Task: estimate the r²SCAN+rVV10 result for Mn3SeS2 (#44).
Answer: magnetization M 0.00 μB per atom

Q: What does r2SCAN give for CaGeN2 (#122)?
A: The dh is 0.0 pC/N, the largest shear component of the piezoelectric tensor dij is 229.1 pC/N and the largest squared coupling factor of the thickness-shear mode is 40.9 %.

Task: estimate the PBEsol result for ScSiB (P-6m2).
Answer: PBEsol temperature derivative of pressure at constant volume and 300 K 3.58 MPa/K

Task: estimate the r²SCAN+rVV10 result for LiAlF4 (lithium tetrafluoroaluminate) (#66).
Answer: formation enthalpy -3.66 eV atom⁻¹